Simulation summary

formula; space group; system; method; remark; electron band mass [m₀]
trigonal TiSiC2; P3m1, #156; -; PBE; doubtful; 0.90
monoclinic ordered Ga1.5Al0.5O3; Cm, #8; -0.5% biaxial strain in the (001) plane; LDA; -; 0.28
cubic PbTaSbO6; F-43m, #216; -; LDA+U; -; 0.36
monoclinic Ga3P2As; Cc, #9; -2% biaxial strain in the (001) plane; PBEsol; doubtful; 0.37
tetragonal BaSrZr2O6; P4/mmm, #123; -; LDA; -; 0.47
orthorhombic GeSi2O6; C222, #21; -; PBE; -; 0.54
MgZnO2; R3m; -; LDA; -; 0.25
tetragonal BaPbSn2O6; P4/mmm, #123; -; LDA+U; -; 0.23
trigonal HfZrSiO6; P3m1, #156; -; PBE; -; 1.51
orthorhombic HfSi2O6; C222, #21; -; WC; -; 0.57
cubic BaCaHfZrO6; F-43m, #216; -; r²SCAN; -; 0.52
GeSi3O8; P3; +0.8% uniaxial strain along [0001]; PBEsol; -; 0.63
Lu2Ge2O5; P-3m1; at 8 GPa; PBE; -; 0.35
tetragonal Sr2HfZrO6; P4/mcc, #124; -; PBEsol; -; 0.67
monoclinic Sc4InB2N7; Cm, #8; +1% biaxial strain in the (001) plane; PBE; -; 0.75
tetragonal YGaP2; P-4m2, #115; -; PBE; doubtful: the gap is so narrow that the bands may be inverted; 0.39
rhombohedral LaBiFe2O6; R3, #146; -4.5% biaxial strain in the (11-20) plane; TPSS; -; 1.36
orthorhombic sodium zinc orthosilicate; C222_1, #20; -; r²SCAN; -; 0.44
monoclinic InAu7O4; C2/m, #12; +2% biaxial strain in the (100) plane; PBE; -; 0.71
monoclinic GeSn2S3Se3; Cm, #8; on the lattice of ZrSn2S3Se3; r²SCAN+rVV10; -; 0.42
orthorhombic Pb3ZrTi2O9; Cmmm, #65; at 2 GPa; PBEsol; -; 0.68
monoclinic NbCl2Br2; Cm, #8; -; optB88-vdW; -; 1.71
Si2CGe; I-42d; -1% biaxial strain in the (001) plane; GFN1-xTB (tight binding); -; 0.33
rhombohedral In2GaAlO6; R3, #146; +3% biaxial strain in the (0001) plane; r²SCAN+D4; -; 0.24